Computed values

When Li on Mg's site in MgO in Fm-3m is calculated with HSE06 (remark: a further charge may be stable; not checked against measurements), the highest stable charge q is 0.00 e and the lowest stable charge state q is -1 e.

When a substitutional nitrogen atom in trigonal Te is calculated with HSE06 (remark: this method missed its lab check), the highest stable charge q is 0.00 e and the lowest stable charge state q is -1 e.

When a phosphorus-for-indium substitution in ordered In0.125Al0.875N in No. 8 (an ordered alloy) is calculated with HSE06 (remark: a further charge may be stable), the highest stable charge q is 2 e and the lowest stable charge state q is 0.00 e.

We ran HSE06 on interstitial Zn in 3C-SiC in F-43m (remark: a further charge may be stable; a lower state may be missing; this method missed its lab check) and found that its highest stable charge q is 2 e and its lowest stable charge state q is 0.00 e.

When an yttrium-for-tantalum substitution in B-O5Ta2 in No. 15 is calculated with DD-RSH-CAM (remark: a further charge may be stable), the highest stable charge q is 0.00 e and the lowest stable charge state q is -2 e.

We ran HSE06 on interstitial Ag in zinc-blende InAs in F-43m (remark: a lower state may be missing; this method missed its lab check) and found that its highest stable charge q is 1 e and its lowest stable charge state q is 0.00 e.

We ran r2SCAN+rVV10 with HSE06 band edges on Hf on In's site in In3AlAs4 in P-43m (an ordered alloy) (remark: this method missed its lab check) and found that its highest stable charge q is 1 e and its lowest stable charge state q is 0.00 e.

We ran HSE06 on a phosphorus-for-tin substitution in alpha-OSn (remark: this method missed its lab check) and found that its highest stable charge q is 1 e and its lowest stable charge state q is 0.00 e.

When a barium-for-gallium substitution in GaInO4Zn in No. 160 is calculated with r2SCAN with HSE06 band edges (remark: a further charge may be stable; this method missed its lab check), the highest stable charge q is 0.00 e and the lowest stable charge state q is -1 e.

When a lanthanum-for-yttrium substitution in YAG (Al5O12Y3) is calculated with r2SCAN with HSE06 band edges (remark: a charge may not be stable), the highest stable charge q is 0.00 e.

We ran HSE06 on a rhenium-for-aluminum substitution in wurtzite AlN in No. 186 (remark: a charge may not be stable) and found that its highest stable charge q is 4 e.

When As on Si's site in alpha-Si3N4 in P31c (on the 6c site with 4 N neighbours at a mean 1.74 Å) is calculated with HSE06 (remark: a further charge may be stable; this method missed its lab check), the highest stable charge q is 1 e and the lowest stable charge state q is -3 e.

When interstitial chromium in cubic InP in No. 216 is calculated with DD-RSH-CAM (remark: a lower state may be missing; a charge may not be stable; a further charge may be stable; this method missed its lab check), the highest stable charge q is 2 e.

We ran r2SCAN with HSE06 band edges on interstitial magnesium in zinc-blende GaP (remark: a lower state may be missing) and found that its highest stable charge q is 2 e and its lowest stable charge state q is 0.00 e.

When a niobium-for-tellurium substitution in α-O2Te is calculated with HSE06 (remark: this method missed its lab check), the highest stable charge q is 1 e and the lowest stable charge state q is -1 e.

We ran r2SCAN+rVV10 with HSE06 band edges on interstitial aluminum in ordered GeSe0.75S0.25 in No. 2 (an ordered alloy) (remark: a lower state may be missing; a further charge may be stable) and found that its highest stable charge q is 3 e and its lowest stable charge state q is 1 e.